When tetragonal SrTiO3(001) (TiO2 termination), clean at the outset, carrying 14.9 adsorbed HCl per nm² (1.21 nm² supercell) is calculated with r²SCAN+rVV10 (remark: a rebuilt layer, which a real surface needn't reach; from a provisional projection), the mean Cl-Ti ICOHP for added Cl bonded to 1 Ti is -3.53 eV and the mean Cl-Ti bond order (ICOBI) for added Cl bonded to 1 Ti is 0.68.